Simulation summary

DD-PBE0 on HSE06 geometries gives interstitial Ir in zinc-blende GaAs in F-43m (charge +2, spin 1/2, about Cs symmetry, nucleus: As with 1 Ir at 2.42 Å and 3 Ga at 2.47 to 2.51 Å, 2.42 Å from the atom with the most spin, mean of 2 alike) (remark: rough, as it's sensitive to the k-mesh; the isotropic part lacks core polarization) an isotropic hyperfine coupling to arsenic-75 of 6.84 MHz and an axial component T of the As-75 hyperfine tensor (A∥ = a_iso + 2T) of 14.7 MHz.